DFT results

hydroxylated (001) surface of monoclinic HfO<sub>2</sub> with 7.6 bridging OH groups per nm², surface Hf atom (bonded to 6 O, and to N of the adsorbate; 1.1 Å below the adsorbate-free surface's top heavy atom) beside the adsorbed product of the step O-Hf(C5H5)(NMe2)2* + H2O → O-Hf(C5H5)(NMe2)(OH)* + HNMe2 (earlier: HfCp(NMe2)3 binds at O-H and loses NMe2 as HNMe2), θ = 0.95 nm⁻²; r²SCAN ΔSCF on r²SCAN+rVV10 geometries (remark: its lab check passed, but had no case like this; the product may have lower forms; less sure for a transition metal in a compound); hafnium 4f7/2 core-electron binding energy shift (ΔCEBE) from the same level in the substrate 0.14 eV; initial-state contribution to the Hf 4f7/2 core-level shift relative to the substrate peak 0.12 eV; Hf 4f7/2 final-state shift vs. the substrate line 0.02 eV